{"compound": "gamma-nickel", "lab value": "resistivity = 6.9 μΩ cm (fcc, 293 K)", "method": "phonons alone in PBEsol, with the spins held in order, at 300 K", "resistivity due to electron-phonon scattering at 300 K [μΩ-cm]": 1.68, "electron MFP for e-ph scattering ℓ_e-ph(300 K) [nm]": 70.6}